Calculated properties

Within PBE, the (100) surface of TiSiO4 (Pmn21) (8.4 Å film) is found to have a conduction band minimum below the vacuum level of 4.1 eV.

Within HSE06@PBE, a neutral vacant W site (Vac_W) in a sheet of WS2 (supercell size: 36 atoms) is found to have a conduction band minimum below the vacuum level of 5.1 eV.

the (110) B1 LiH surface (7.0 Å thick film) was studied in PBE+D4, where its conduction band minimum below the vacuum level equals 1.1 eV.

Within vdW-DF-C09, the (10-10) ScInN2 surface (R-3m) (3.8 Å thick film) is found to have a conduction band minimum below the vacuum level of 4.0 eV.

Within HSE03, the (100) Li3AgCl3Br surface (I4mm) (7.8 Å thick film) is found to have a conduction band minimum below the vacuum level of 2.8 eV.

Within PBEsol, the (100) surface of AlGaN2 (Pca21) (5.5 Å film) is found to have a conduction band minimum below the vacuum level of 3.6 eV.

Within PBE, the (001) scheelite-type ZrGeO4 surface (10.5 Å thick film) is found to have a conduction band minimum below the vacuum level of 3.6 eV.

the (010) GeSiN2O surface (Cc) (8.6 Å thick film) was studied in PBE, where its conduction band minimum below the vacuum level equals 4.3 eV.

the (11-20) In4NP2As surface (R3m) (10.2 Å thick film) was studied in LDA, where its conduction band minimum below the vacuum level equals 4.7 eV.

A sheet of InGaSe2 (P3m1) (3 layers) was studied in HSE06@PBE (remark: doubtful), where its conduction band minimum below the vacuum level equals 4.2 eV.

Experimentally, SiO2 (amorphous) has an electron affinity of 0.9 eV (298 K). Within PBEsol, the (0001) α-quartz SiO2 surface (P3221) (5.4 Å thick film) is found to have a conduction band minimum below the vacuum level of 4.7 eV.

Within PBE, the (11-20) ilmenite CdSnO3 surface (R-3) (5.5 Å thick film) is found to have a conduction band minimum below the vacuum level of 5.3 eV.

Measurements on GaAs (F-43m) find an electron affinity of 4.07 eV (p-type). The (001) surface of SC16 GaAs (Pa-3) (10.6 Å film) was studied in SCAN, where its conduction band minimum below the vacuum level equals 4.2 eV.

Within PBE, the (100) SnGeSi4 surface (Imm2) (slab thickness 8.1 Å, H-passivated) is found to have a conduction band minimum below the vacuum level of 3.6 eV.

Within PBEsol, the (11-20) MgCdZnO3 surface (P3m1) (6.6 Å thick film) is found to have a conduction band minimum below the vacuum level of 4.3 eV.

Within HSE06@PBE, the (100) surface of Ga5P4Sb (Imm2) (8.0 Å film) is found to have a conduction band minimum below the vacuum level of 3.8 eV.

Within PBE, a sheet of Ge4H is found to have a conduction band minimum below the vacuum level of 4.3 eV.

the (010) Ge2SiN4 surface (P21/m) (7.6 Å thick film) was studied in HSE06@PBE, where its conduction band minimum below the vacuum level equals 4.6 eV.

A sheet of Hf2S2TeSe was studied in HSE06, where its conduction band minimum below the vacuum level equals 5.0 eV.

A sheet of In2SeS (P3m1) (3L) was studied in PBE+D3(BJ) (remark: doubtful), where its conduction band minimum below the vacuum level equals 4.9 eV.

Within PBEsol, the (11-20) Al2NP surface (R3m) (5.2 Å thick film) is found to have a conduction band minimum below the vacuum level of 4.4 eV.

A sheet of W2MoS6 (Cm) (2 layers) was studied in PBE+D3(BJ) (remark: doubtful), where its conduction band minimum below the vacuum level equals 4.0 eV.

Within PBEsol, the (11-20) surface of GaAlAsSb (P3m1) (6.2 Å film) is found to have a conduction band minimum below the vacuum level of 4.7 eV.

Within RPBE+D3, the (001) SnGeO4 surface (P-421m) (18.3 Å thick film) is found to have a conduction band minimum below the vacuum level of 5.4 eV.